Calculations on the metathesis reaction WH3Cl2 + AlH3 → WH4Cl + AlH2Cl in the gas phase with r²SCAN-D4//ωB97X-D3(BJ) (remark: not checked against measurements; strong spin-orbit coupling is left out) yield a 298 K reaction enthalpy of -10.7 kJ/mol. Calculations on a nearest-neighbor S_{Si}–Au_{Si} pair in diamond cubic Si (Fd-3m) (charge 0, spin 1/2, about Cs symmetry, nucleus: Si with 4 Si at 2.32 to 2.36 Å, 3.83 Å from the atom with the most spin, mean of 2 alike) with r²SCAN on HSE06 geometries (remark: the isotropic part lacks core polarization) yield an isotropic hyperfine constant a(²⁹Si) of -23.4 MHz and a silicon-29 dipolar hyperfine coupling constant (A∥ − A_iso)/2 of -2.65 MHz.